Simulation summary

At the DFT (r2SCAN) level, CoCrCaP2 in I-4m2 shows a maximum ρλ over the transport axes of 23.0 ×10⁻¹⁶ Ω m².